Relaxed structures from a DFT study of an adatom of F on free-standing monolayer WSe2 (2H) under 2% biaxial compression

They can include metastable forms and reference structures, such as a clean host or a free molecule. Learned potentials proposed many of the starting structures, and made any amorphous part.

A slab (FSe72W36, charge +2, net moment 1 μB), relaxed in r2SCAN+rVV10:
109
Lattice="19.3992 0 0 -9.6996 16.8002 0 0 0 19" pbc="T T F"
Se 16.158 1.886 7.05
Se 9.713 13.052 7.049
Se -8.063 15.861 7.05
Se 0.005 1.888 7.051
Se 3.236 1.868 7.072
Se 6.467 1.867 7.061
Se 9.698 1.87 7.062
Se 12.933 1.868 7.069
Se -1.615 4.669 7.07
Se 1.621 4.671 7.061
Se 4.851 4.669 7.062
Se 8.085 4.667 7.061
Se 11.314 4.666 7.061
Se 14.544 4.674 7.064
Se -3.234 7.467 7.06
Se 0 7.469 7.062
Se 3.236 7.467 7.061
Se 6.467 7.464 7.062
Se 9.699 7.466 7.061
Se 12.935 7.467 7.062
Se -4.849 10.267 7.06
Se -1.614 10.267 7.061
Se 1.616 10.265 7.061
Se 4.846 10.261 7.061
Se 8.085 10.265 7.07
Se 11.318 10.258 7.063
Se 6.452 13.05 7.051
Se -6.463 13.066 7.071
Se -3.232 13.065 7.061
Se -0.001 13.068 7.061
Se 3.233 13.066 7.067
Se -4.843 15.869 7.062
Se -1.615 15.868 7.061
Se 1.61 15.867 7.063
Se 4.829 15.865 7.051
Se 8.084 15.868 7.128
W 6.47 0 8.754
W 9.697 0.004 8.754
W 16.082 0.049 8.754
W 0.088 0.051 8.754
W 1.614 2.811 8.758
W 4.857 2.805 8.755
W 8.08 2.802 8.753
W 11.315 2.801 8.755
W 14.553 2.811 8.758
W 17.779 2.795 8.759
W -3.236 5.603 8.755
W 0.009 5.605 8.755
W 3.234 5.602 8.754
W 6.469 5.597 8.753
W 9.7 5.602 8.753
W 12.926 5.603 8.754
W -4.847 8.403 8.753
W -1.62 8.401 8.752
W 1.619 8.398 8.753
W 4.851 8.399 8.754
W 8.082 8.396 8.755
W 11.317 8.393 8.754
W -3.232 11.197 8.752
W 0.001 11.203 8.752
W 3.232 11.196 8.754
W 6.456 11.193 8.757
W 9.712 11.201 8.757
W 12.933 11.193 8.755
W 8.084 13.902 8.754
W -4.841 14.006 8.754
W -1.618 14.001 8.753
W 1.613 14 8.754
W 4.853 14.004 8.756
W 11.31 14.001 8.758
W -6.46 16.791 8.758
W 3.222 16.795 8.757
Se 8.085 15.867 10.186
Se 3.241 1.87 10.443
Se 6.469 1.867 10.447
Se 9.696 1.87 10.445
Se 12.928 1.87 10.445
Se -1.615 4.675 10.442
Se 4.852 4.67 10.446
Se 8.085 4.667 10.445
Se 11.313 4.667 10.446
Se 14.543 4.679 10.447
Se -3.233 7.469 10.446
Se -0.001 7.471 10.444
Se 3.235 7.467 10.445
Se 6.466 7.463 10.445
Se 9.699 7.465 10.447
Se 12.936 7.468 10.445
Se -4.847 10.267 10.446
Se -1.614 10.267 10.443
Se 1.614 10.265 10.444
Se 4.842 10.258 10.449
Se 8.085 10.26 10.444
Se 11.322 10.255 10.448
Se -6.458 13.064 10.441
Se -3.231 13.064 10.445
Se -0.002 13.067 10.445
Se 3.229 13.064 10.443
Se -4.838 15.867 10.45
Se -1.615 15.867 10.445
Se 1.604 15.865 10.448
Se 0.007 1.899 10.464
Se 16.157 1.897 10.465
Se 1.622 4.677 10.45
Se 6.443 13.043 10.461
Se 9.721 13.045 10.465
Se -8.052 15.857 10.464
Se 4.818 15.86 10.462
F 8.084 15.865 11.951

A slab (FSe72W36, charge +1), relaxed in r2SCAN+rVV10:
109
Lattice="19.3992 0 0 -9.6996 16.8002 0 0 0 19" pbc="T T F"
Se 3.255 1.862 7.045
Se 16.145 1.862 7.045
Se -1.623 4.687 7.045
Se 1.624 4.687 7.045
Se -8.068 15.85 7.045
Se 8.069 15.85 7.045
Se 0.001 1.866 7.116
Se 6.475 1.867 7.055
Se 9.7 1.867 7.056
Se 12.925 1.867 7.056
Se 4.852 4.668 7.064
Se 8.085 4.668 7.054
Se 11.315 4.668 7.055
Se 14.548 4.667 7.064
Se -3.237 7.473 7.055
Se 0.001 7.47 7.063
Se 3.238 7.473 7.056
Se 6.469 7.467 7.054
Se 9.7 7.466 7.055
Se 12.931 7.467 7.054
Se -4.85 10.266 7.056
Se -1.617 10.268 7.054
Se 1.617 10.268 7.054
Se 4.851 10.266 7.056
Se 8.084 10.265 7.054
Se 11.316 10.265 7.054
Se -6.463 13.059 7.055
Se -3.232 13.066 7.054
Se 0 13.067 7.055
Se 3.232 13.066 7.054
Se 6.463 13.059 7.056
Se 9.7 13.064 7.064
Se -4.847 15.865 7.063
Se -1.615 15.866 7.054
Se 1.615 15.866 7.054
Se 4.847 15.865 7.063
W 6.473 0.003 8.747
W 9.7 -0.001 8.745
W 12.926 0.002 8.747
W 16.17 0.002 8.75
W 1.699 2.847 8.747
W 4.861 2.792 8.75
W 8.086 2.803 8.746
W 11.314 2.803 8.746
W 14.539 2.792 8.75
W 17.701 2.847 8.746
W -3.231 5.613 8.75
W 0.001 5.596 8.75
W 3.232 5.613 8.75
W 6.472 5.603 8.747
W 9.7 5.6 8.745
W 12.928 5.603 8.747
W -1.622 8.404 8.747
W 1.623 8.404 8.747
W 4.854 8.401 8.746
W 8.084 8.4 8.745
W 11.316 8.4 8.745
W 14.546 8.401 8.746
W -3.232 11.2 8.745
W 0 11.199 8.744
W 3.233 11.2 8.745
W 6.468 11.196 8.746
W 9.7 11.194 8.747
W 12.932 11.196 8.746
W -8.071 13.995 8.75
W -4.849 13.993 8.746
W -1.617 14 8.744
W 1.617 14 8.744
W 4.849 13.993 8.747
W 8.071 13.995 8.75
W 9.7 16.705 8.747
W 3.23 0.002 8.75
Se 0.001 1.866 10.18
Se 6.48 1.865 10.44
Se 9.7 1.866 10.435
Se 12.92 1.865 10.44
Se 4.857 4.671 10.435
Se 8.086 4.668 10.437
Se 11.314 4.668 10.437
Se 14.543 4.67 10.435
Se -3.239 7.479 10.44
Se 0 7.475 10.433
Se 3.239 7.479 10.44
Se 6.47 7.468 10.437
Se 9.7 7.467 10.435
Se 12.93 7.468 10.437
Se -4.849 10.267 10.435
Se -1.616 10.27 10.436
Se 1.617 10.27 10.436
Se 4.85 10.267 10.435
Se 8.084 10.263 10.437
Se 11.317 10.263 10.437
Se -6.458 13.055 10.44
Se -3.23 13.065 10.436
Se 0 13.067 10.433
Se 3.23 13.065 10.437
Se 6.459 13.055 10.44
Se 9.7 13.059 10.435
Se -4.842 15.862 10.433
Se -1.614 15.865 10.436
Se 1.614 15.865 10.437
Se 4.843 15.862 10.433
Se 3.266 1.858 10.453
Se 16.134 1.858 10.453
Se -1.625 4.699 10.453
Se 1.626 4.699 10.453
Se -8.059 15.842 10.453
Se 8.06 15.843 10.453
F -0.003 1.87 11.955

A slab (FSe72W36, charge +1, net moment 2 μB), relaxed in r2SCAN+rVV10:
109
Lattice="19.3992 0 0 -9.6996 16.8002 0 0 0 19" pbc="T T F"
Se 3.249 1.868 6.945
Se 1.625 4.68 6.944
Se 4.862 4.674 6.949
Se 0.007 1.871 6.965
Se 6.478 1.87 6.952
Se 9.712 1.871 6.954
Se 12.942 1.867 6.954
Se 16.178 1.871 6.965
Se -1.608 4.663 6.973
Se 8.096 4.671 6.951
Se 11.328 4.673 6.956
Se 14.565 4.674 6.962
Se -3.225 7.47 6.966
Se 0.007 7.469 6.964
Se 3.243 7.475 6.952
Se 6.476 7.475 6.951
Se 9.714 7.475 6.955
Se 12.945 7.471 6.961
Se -4.839 10.273 6.965
Se -1.61 10.268 6.963
Se 1.621 10.272 6.957
Se 4.859 10.275 6.953
Se 8.095 10.272 6.955
Se 11.326 10.274 6.961
Se -6.458 13.072 6.966
Se -3.228 13.071 6.963
Se 0.007 13.071 6.959
Se 3.24 13.07 6.956
Se 6.471 13.073 6.954
Se 9.713 13.076 6.961
Se -8.082 15.875 6.972
Se -4.844 15.873 6.964
Se -1.609 15.868 6.958
Se 1.623 15.87 6.956
Se 4.861 15.873 6.958
Se 8.093 15.874 6.963
W 6.478 0.008 8.647
W 9.706 0.006 8.646
W 12.939 0.001 8.647
W 1.647 2.818 8.625
W 4.862 2.807 8.64
W 8.093 2.803 8.642
W 11.329 2.805 8.644
W 14.55 2.805 8.648
W 3.245 5.607 8.64
W 6.48 5.607 8.64
W 9.708 5.607 8.644
W 12.943 5.602 8.65
W 1.63 8.405 8.647
W 4.858 8.408 8.642
W 8.093 8.403 8.643
W 11.329 8.406 8.649
W 3.24 11.202 8.645
W 6.478 11.206 8.644
W 9.707 11.208 8.649
W 1.627 14.005 8.647
W 4.855 14.006 8.646
W 8.087 13.999 8.646
W -0.004 0.012 8.669
W 3.237 0.007 8.655
W 16.176 0.003 8.653
W -1.607 2.791 8.67
W -3.22 5.605 8.658
W 0.009 5.6 8.655
W -4.842 8.406 8.655
W -1.608 8.402 8.655
W -6.458 11.204 8.654
W -3.222 11.206 8.654
W 0.006 11.206 8.65
W -8.072 14.008 8.657
W -4.843 14.007 8.655
W -1.61 14.002 8.65
Se 3.247 1.879 10.332
Se 6.476 1.876 10.335
Se 9.71 1.874 10.334
Se 12.938 1.867 10.338
Se 16.154 1.869 10.345
Se 1.634 4.672 10.333
Se 4.864 4.675 10.329
Se 8.093 4.671 10.332
Se 11.322 4.671 10.335
Se 14.557 4.669 10.343
Se -3.225 7.473 10.347
Se 0.015 7.471 10.341
Se 3.247 7.471 10.334
Se 6.475 7.472 10.332
Se 9.709 7.472 10.336
Se 12.941 7.469 10.342
Se -4.84 10.273 10.345
Se -1.606 10.27 10.344
Se 1.626 10.271 10.338
Se 4.861 10.272 10.334
Se 8.091 10.269 10.335
Se 11.322 10.272 10.341
Se -6.457 13.07 10.346
Se -3.225 13.074 10.344
Se 0.01 13.073 10.339
Se 3.241 13.069 10.337
Se 6.47 13.069 10.337
Se 9.705 13.072 10.342
Se -4.839 15.878 10.341
Se -1.607 15.872 10.338
Se 1.622 15.872 10.337
Se 4.856 15.87 10.34
Se 8.081 15.853 10.345
Se -0.016 1.856 10.354
Se -1.604 4.672 10.353
Se -8.073 15.874 10.352
F 18.479 1.338 12.056

A slab (FSe72W36, net moment 1 μB), relaxed in r2SCAN+rVV10:
109
Lattice="19.3992 0 0 -9.6996 16.8002 0 0 0 19" pbc="T T F"
Se 0.003 1.864 6.947
Se 3.23 1.863 6.945
Se 6.47 1.863 6.939
Se 9.701 1.866 6.943
Se 12.93 1.867 6.943
Se 16.159 1.866 6.933
Se -1.62 4.673 6.932
Se 4.848 4.666 6.942
Se 8.084 4.667 6.942
Se 11.316 4.667 6.944
Se 14.547 4.668 6.942
Se -3.235 7.47 6.942
Se 0 7.462 6.947
Se 3.231 7.463 6.943
Se 6.466 7.466 6.941
Se 9.7 7.467 6.943
Se 12.932 7.468 6.944
Se -4.849 10.266 6.944
Se -1.616 10.266 6.944
Se 1.617 10.266 6.942
Se 4.85 10.267 6.942
Se 8.083 10.267 6.942
Se 11.316 10.266 6.943
Se -6.462 13.065 6.94
Se -3.231 13.066 6.943
Se 0.002 13.066 6.943
Se 3.235 13.068 6.943
Se 6.468 13.07 6.945
Se 9.698 13.068 6.943
Se -8.083 15.869 6.946
Se -4.848 15.865 6.942
Se -1.614 15.865 6.943
Se 1.619 15.867 6.944
Se 4.854 15.869 6.949
Se 1.616 4.658 6.953
Se 8.09 15.87 6.955
W 6.469 -0.002 8.631
W 9.701 0 8.633
W 12.934 0.002 8.634
W 16.172 0.004 8.638
W 1.617 2.787 8.65
W 4.856 2.797 8.628
W 8.084 2.799 8.631
W 11.316 2.801 8.634
W 14.545 2.801 8.631
W 17.766 2.81 8.611
W -3.236 5.604 8.63
W -0.001 5.593 8.636
W 3.232 5.598 8.635
W 6.466 5.6 8.63
W 9.699 5.6 8.633
W 12.932 5.601 8.633
W -4.851 8.4 8.634
W -1.618 8.399 8.633
W 1.617 8.4 8.632
W 4.849 8.399 8.63
W 8.082 8.4 8.631
W 11.315 8.4 8.633
W -6.466 11.2 8.632
W -3.232 11.2 8.633
W 0.001 11.199 8.632
W 3.233 11.2 8.631
W 6.467 11.2 8.631
W 9.698 11.2 8.631
W -8.078 13.994 8.629
W -4.847 13.998 8.631
W -1.614 13.999 8.632
W 1.619 14 8.632
W 4.85 14 8.634
W 8.084 14.002 8.637
W -6.462 16.798 8.634
W 0.011 0.005 8.651
Se 0.028 1.851 10.334
Se 3.253 1.863 10.325
Se 6.469 1.865 10.32
Se 9.699 1.867 10.322
Se 12.932 1.868 10.323
Se 16.165 1.873 10.318
Se -1.622 4.665 10.317
Se 1.616 4.668 10.33
Se 4.852 4.663 10.32
Se 8.082 4.666 10.32
Se 11.315 4.668 10.323
Se 14.548 4.668 10.32
Se -3.234 7.467 10.323
Se -0.001 7.465 10.321
Se 3.234 7.467 10.321
Se 6.465 7.466 10.319
Se 9.698 7.467 10.321
Se 12.931 7.467 10.323
Se -4.85 10.267 10.322
Se -1.616 10.266 10.322
Se 1.617 10.266 10.321
Se 4.85 10.266 10.319
Se 8.082 10.266 10.32
Se 11.316 10.267 10.321
Se -6.463 13.065 10.321
Se -3.231 13.066 10.322
Se 0.002 13.066 10.321
Se 3.234 13.066 10.322
Se 6.466 13.065 10.323
Se 9.704 13.066 10.322
Se -8.069 15.85 10.325
Se -4.846 15.865 10.322
Se -1.615 15.866 10.321
Se 1.618 15.867 10.322
Se 4.851 15.869 10.323
Se 8.081 15.866 10.332
F 0.918 1.312 12.068

A slab (FSe72W36, net moment 1 μB), relaxed in r2SCAN+rVV10:
109
Lattice="19.3992 0 0 -9.6996 16.8002 0 0 0 19" pbc="T T F"
Se 0.009 1.862 6.965
Se 3.226 1.861 6.961
Se 6.471 1.862 6.954
Se 9.704 1.864 6.963
Se 12.931 1.864 6.964
Se 16.163 1.863 6.955
Se -1.615 4.671 6.955
Se 1.617 4.662 6.965
Se 4.849 4.671 6.953
Se 8.084 4.666 6.963
Se 11.317 4.667 6.963
Se 14.55 4.666 6.964
Se -3.232 7.47 6.963
Se 0.003 7.465 6.969
Se 3.231 7.465 6.969
Se 6.466 7.47 6.963
Se 9.7 7.467 6.963
Se 12.933 7.467 6.963
Se -4.846 10.266 6.963
Se -1.615 10.267 6.968
Se 1.617 10.269 6.969
Se 4.849 10.267 6.968
Se 8.079 10.266 6.963
Se 11.316 10.267 6.963
Se -6.461 13.065 6.954
Se -3.232 13.07 6.969
Se 0.003 13.066 6.969
Se 3.232 13.065 6.969
Se 6.466 13.069 6.97
Se 9.694 13.065 6.954
Se -8.082 15.876 6.961
Se -4.853 15.868 6.965
Se -1.617 15.865 6.969
Se 1.618 15.866 6.969
Se 4.853 15.865 6.97
Se 8.086 15.869 6.965
W -1.616 2.8 8.635
W 4.849 2.798 8.631
W 8.084 2.795 8.649
W -3.229 5.602 8.65
W 6.463 5.602 8.649
W -6.462 11.202 8.649
W 9.695 11.202 8.649
W -8.083 14.001 8.632
W 0.006 0 8.664
W 3.229 0.002 8.665
W 6.459 0.002 8.653
W 9.7 0.001 8.656
W 12.935 0 8.657
W 16.174 0.003 8.655
W 1.62 2.794 8.664
W 11.317 2.801 8.654
W 14.55 2.796 8.65
W 0.002 5.592 8.654
W 3.232 5.591 8.653
W 9.7 5.6 8.652
W 12.933 5.6 8.652
W -4.85 8.4 8.654
W -1.616 8.399 8.656
W 1.617 8.404 8.658
W 4.85 8.398 8.655
W 8.084 8.399 8.654
W 11.316 8.4 8.652
W -3.234 11.201 8.656
W 0 11.2 8.659
W 3.234 11.199 8.659
W 6.467 11.2 8.656
W -4.856 14.005 8.653
W -1.612 13.998 8.658
W 1.617 14 8.66
W 4.847 13.998 8.659
W 8.089 14.005 8.654
Se 6.454 1.871 10.336
Se 9.698 1.868 10.344
Se 12.935 1.868 10.344
Se 16.178 1.871 10.338
Se -1.614 4.655 10.337
Se 4.849 4.652 10.336
Se 8.08 4.664 10.336
Se 11.317 4.668 10.343
Se 14.553 4.665 10.338
Se -3.233 7.465 10.343
Se 0.001 7.461 10.343
Se 3.234 7.46 10.343
Se 6.467 7.463 10.343
Se 9.701 7.466 10.342
Se 12.932 7.467 10.342
Se -4.852 10.268 10.343
Se -1.618 10.266 10.346
Se 1.617 10.267 10.35
Se 4.852 10.264 10.346
Se 8.085 10.267 10.344
Se 11.316 10.271 10.337
Se -6.477 13.075 10.336
Se -3.238 13.07 10.343
Se 6.472 13.069 10.344
Se 9.71 13.075 10.336
Se -1.621 15.87 10.343
Se 1.617 15.869 10.347
Se 4.856 15.869 10.344
Se 0.006 1.864 10.355
Se 3.227 1.86 10.361
Se 1.618 4.661 10.351
Se 0.001 13.066 10.35
Se 3.233 13.066 10.35
Se -8.082 15.874 10.36
Se -4.854 15.869 10.351
Se 8.088 15.869 10.352
F 1.644 0.922 12.047

A slab (FSe72W36, charge +1), relaxed in HSE06:
109
Lattice="19.3288 0 0 -9.6644 16.7392 0 0 0 19" pbc="T T F"
Se 0 1.86 7.144
Se 3.242 1.857 7.059
Se 6.45 1.861 7.065
Se 9.664 1.86 7.063
Se 12.878 1.861 7.064
Se 16.087 1.856 7.058
Se -1.618 4.669 7.058
Se 1.618 4.669 7.058
Se 4.834 4.651 7.074
Se 8.055 4.651 7.062
Se 11.274 4.651 7.062
Se 14.495 4.651 7.073
Se -3.226 7.446 7.064
Se 0 7.441 7.073
Se 3.226 7.446 7.064
Se 6.445 7.44 7.062
Se 9.665 7.44 7.062
Se 12.884 7.44 7.062
Se -4.832 10.23 7.064
Se -1.611 10.231 7.062
Se 1.611 10.231 7.062
Se 4.833 10.23 7.063
Se 8.055 10.228 7.062
Se 11.274 10.228 7.062
Se -6.439 13.013 7.065
Se -3.221 13.019 7.063
Se 0 13.02 7.063
Se 3.221 13.019 7.062
Se 6.44 13.012 7.064
Se 9.665 13.018 7.074
Se -8.041 15.793 7.059
Se -4.831 15.809 7.074
Se -1.61 15.809 7.063
Se 1.61 15.809 7.062
Se 4.831 15.809 7.073
Se 8.041 15.793 7.058
W 9.664 -0.001 8.75
W 9.664 5.58 8.749
W 8.054 8.37 8.749
W 11.275 8.37 8.749
W -3.221 11.16 8.75
W 0 11.159 8.749
W 3.221 11.16 8.749
W -1.611 13.95 8.749
W 1.611 13.95 8.749
W 3.217 0.003 8.759
W 6.45 0.003 8.753
W 12.879 0.003 8.752
W 16.112 0.002 8.758
W 1.696 2.839 8.76
W 4.844 2.782 8.757
W 8.057 2.793 8.751
W 11.272 2.793 8.75
W 14.485 2.782 8.756
W 17.633 2.839 8.76
W -3.22 5.594 8.756
W 0 5.575 8.758
W 3.22 5.594 8.757
W 6.448 5.583 8.752
W 12.881 5.583 8.751
W -1.616 8.374 8.752
W 1.617 8.374 8.752
W 4.836 8.371 8.75
W 14.493 8.371 8.75
W 6.444 11.156 8.75
W 9.664 11.154 8.752
W 12.885 11.156 8.751
W -8.041 13.944 8.757
W -4.831 13.942 8.753
W 4.831 13.942 8.752
W 8.041 13.944 8.757
W 9.664 16.641 8.76
Se 0 1.86 10.193
Se 6.458 1.859 10.442
Se 9.665 1.86 10.436
Se 12.871 1.859 10.441
Se 4.841 4.655 10.437
Se 8.057 4.652 10.438
Se 11.272 4.652 10.437
Se 14.488 4.655 10.436
Se 0 7.45 10.435
Se 6.446 7.442 10.438
Se 9.665 7.44 10.435
Se 12.883 7.442 10.437
Se -3.228 7.453 10.441
Se 3.228 7.454 10.442
Se -4.832 10.23 10.436
Se -1.61 10.234 10.438
Se 1.611 10.234 10.438
Se 4.832 10.23 10.436
Se 8.054 10.226 10.438
Se 11.275 10.226 10.438
Se -6.434 13.007 10.442
Se -3.218 13.018 10.438
Se 0 13.019 10.434
Se 3.218 13.018 10.438
Se 6.434 13.007 10.442
Se 9.664 13.01 10.437
Se -4.824 15.804 10.436
Se -1.607 15.807 10.438
Se 1.607 15.807 10.438
Se 4.824 15.804 10.435
Se 3.259 1.852 10.46
Se 16.07 1.852 10.459
Se -1.622 4.687 10.459
Se 1.622 4.687 10.459
Se -8.028 15.781 10.46
Se 8.027 15.781 10.459
F -0.003 1.862 11.942

A slab (FSe72W36, net moment 1 μB), relaxed in HSE06:
109
Lattice="19.3288 0 0 -9.6644 16.7392 0 0 0 19" pbc="T T F"
Se 0.009 1.855 6.977
Se 3.213 1.854 6.974
Se 6.447 1.856 6.964
Se 9.667 1.857 6.973
Se 12.884 1.857 6.973
Se 16.104 1.856 6.965
Se 1.611 4.646 6.975
Se 8.053 4.649 6.974
Se 11.276 4.649 6.972
Se 14.497 4.649 6.974
Se -1.609 4.654 6.965
Se 4.831 4.655 6.964
Se -3.22 7.443 6.973
Se 0.003 7.439 6.98
Se 3.219 7.439 6.98
Se 6.442 7.443 6.973
Se 9.664 7.439 6.972
Se 12.886 7.439 6.972
Se -4.828 10.228 6.973
Se -1.609 10.23 6.979
Se 1.611 10.232 6.979
Se 4.831 10.23 6.979
Se 8.05 10.228 6.973
Se 11.275 10.23 6.973
Se -6.438 13.018 6.964
Se -3.22 13.022 6.98
Se 0.003 13.018 6.979
Se 3.219 13.018 6.979
Se 6.442 13.022 6.98
Se 9.659 13.018 6.964
Se -8.053 15.82 6.975
Se -4.835 15.811 6.975
Se -1.612 15.807 6.98
Se 1.611 15.808 6.979
Se 4.835 15.807 6.98
Se 8.057 15.811 6.974
W -1.611 2.79 8.641
W 4.832 2.789 8.639
W -8.053 13.95 8.639
W 0.003 -0.001 8.672
W 3.219 0.002 8.673
W 6.435 0.002 8.66
W 9.664 0.001 8.662
W 12.887 0 8.662
W 16.116 0.002 8.66
W 1.613 2.787 8.673
W 8.054 2.784 8.655
W 11.275 2.791 8.66
W 14.497 2.785 8.656
W -3.217 5.582 8.656
W 0.002 5.572 8.661
W 3.22 5.571 8.66
W 6.439 5.582 8.655
W 9.665 5.58 8.657
W 12.886 5.58 8.657
W -4.833 8.369 8.66
W -1.611 8.368 8.663
W 1.611 8.374 8.665
W 4.833 8.368 8.662
W 8.055 8.369 8.659
W 11.275 8.369 8.657
W -6.438 11.162 8.655
W -3.222 11.16 8.662
W 0 11.159 8.666
W 3.222 11.159 8.666
W 6.444 11.159 8.662
W 9.66 11.162 8.655
W -1.606 13.947 8.665
W 1.611 13.949 8.666
W 4.828 13.947 8.665
W -4.838 13.955 8.66
W 8.06 13.955 8.66
Se 6.43 1.865 10.339
Se 9.663 1.861 10.346
Se 12.888 1.861 10.346
Se 16.119 1.865 10.34
Se -1.609 4.637 10.34
Se 4.831 4.636 10.339
Se 8.051 4.648 10.338
Se 14.5 4.648 10.339
Se 11.275 4.651 10.344
Se -3.222 7.437 10.346
Se 0 7.434 10.346
Se 3.222 7.433 10.346
Se 6.444 7.437 10.346
Se 9.666 7.439 10.344
Se 12.885 7.439 10.344
Se -4.835 10.23 10.346
Se -1.613 10.228 10.349
Se 4.835 10.228 10.349
Se 8.056 10.23 10.346
Se 11.275 10.233 10.338
Se -6.454 13.027 10.339
Se -3.227 13.022 10.346
Se 6.448 13.022 10.346
Se 9.675 13.028 10.339
Se -1.616 15.812 10.346
Se 1.611 15.812 10.349
Se 4.837 15.812 10.346
Se 0.006 1.856 10.361
Se 3.215 1.855 10.365
Se 1.611 4.646 10.355
Se 1.611 10.23 10.354
Se 0.001 13.019 10.354
Se 3.221 13.019 10.354
Se -8.053 15.817 10.364
Se -4.835 15.811 10.355
Se 8.057 15.811 10.355
F 1.631 0.924 12.036

A slab (FSe72W36, net moment 1 μB), relaxed in HSE06:
109
Lattice="19.3288 0 0 -9.6644 16.7392 0 0 0 19" pbc="T T F"
Se 0.004 1.857 6.941
Se 3.22 1.857 6.931
Se 6.443 1.858 6.922
Se 9.663 1.858 6.919
Se 12.884 1.857 6.918
Se 16.104 1.857 6.917
Se 1.612 4.643 6.938
Se 4.829 4.649 6.929
Se 14.497 4.65 6.916
Se -1.61 4.654 6.917
Se 8.051 4.65 6.922
Se 11.273 4.65 6.917
Se -3.221 7.443 6.918
Se 0.004 7.435 6.929
Se 3.222 7.437 6.931
Se 6.441 7.44 6.927
Se 9.662 7.441 6.921
Se 12.884 7.442 6.917
Se -4.831 10.231 6.92
Se -1.608 10.229 6.923
Se 1.614 10.227 6.927
Se 4.833 10.229 6.929
Se 8.053 10.231 6.927
Se 11.273 10.232 6.922
Se -6.441 13.02 6.923
Se -3.219 13.019 6.922
Se 0.003 13.017 6.924
Se 3.225 13.018 6.927
Se 6.446 13.02 6.931
Se 9.663 13.023 6.929
Se -8.052 15.812 6.931
Se -4.832 15.809 6.926
Se -1.609 15.807 6.922
Se 1.613 15.807 6.922
Se 4.838 15.808 6.929
Se 8.06 15.811 6.938
W 6.446 -0.001 8.609
W 9.666 -0.001 8.606
W 12.886 0.001 8.608
W 16.111 0.003 8.616
W 1.62 2.783 8.631
W 4.837 2.787 8.611
W 8.054 2.789 8.606
W 11.274 2.79 8.603
W 14.492 2.79 8.603
W 17.699 2.801 8.599
W -3.224 5.584 8.603
W -0.001 5.575 8.617
W 3.22 5.579 8.619
W 6.443 5.579 8.611
W 9.664 5.58 8.605
W 12.885 5.58 8.601
W -4.833 8.37 8.603
W -1.611 8.369 8.608
W 1.612 8.369 8.615
W 4.833 8.369 8.615
W 8.054 8.37 8.61
W 11.275 8.37 8.605
W -6.442 11.159 8.606
W -3.22 11.159 8.606
W 0.002 11.158 8.61
W 3.222 11.159 8.614
W 6.444 11.159 8.615
W 9.665 11.16 8.611
W -8.048 13.947 8.612
W -4.829 13.947 8.609
W -1.609 13.948 8.608
W 1.613 13.949 8.61
W 4.833 13.949 8.614
W 8.054 13.951 8.619
W -9.654 16.735 8.631
W -6.44 16.737 8.617
Se 0.022 1.847 10.292
Se 3.242 1.855 10.306
Se 6.449 1.857 10.295
Se 9.666 1.86 10.29
Se 12.883 1.862 10.29
Se 16.097 1.865 10.294
Se 4.836 4.646 10.299
Se 8.056 4.648 10.292
Se -1.62 4.656 10.294
Se 1.61 4.656 10.309
Se 11.276 4.65 10.288
Se 14.493 4.652 10.287
Se -3.225 7.441 10.291
Se -0.003 7.44 10.297
Se 3.222 7.441 10.302
Se 6.445 7.438 10.298
Se 9.667 7.438 10.292
Se 12.886 7.439 10.288
Se -4.832 10.228 10.29
Se -1.611 10.228 10.293
Se 1.61 10.23 10.299
Se 4.833 10.229 10.3
Se 8.056 10.228 10.298
Se 11.277 10.228 10.292
Se -6.438 13.015 10.295
Se -3.219 13.017 10.293
Se 0.001 13.019 10.295
Se 3.221 13.02 10.299
Se 6.442 13.018 10.302
Se 9.669 13.018 10.3
Se -8.04 15.794 10.307
Se -4.826 15.805 10.297
Se -1.607 15.808 10.293
Se 1.611 15.81 10.293
Se 4.83 15.812 10.297
Se 8.048 15.807 10.309
F 0.794 1.408 12.084
